Simulation summary

Task: estimate the DFT-r2SCAN result for Ba2CeRhO6 [Fm-3m].
Answer: formation energy -2.67 eV atom⁻¹

Task: estimate the DFT-r2SCAN result for Mg2Co2Ge [P4/mbm].
Answer: density of states at the Fermi level 0.80 per eV per atom

Q: What does DFT-r2SCAN give for LaRhZn₁₁ [C2/m]?
A: The elastic constant C46 is -0.8 GPa.

Task: estimate the DFT-r2SCAN result for YAgSb₂ [P4/nmm].
Answer: cell volume per atom 24.6 Å³/atom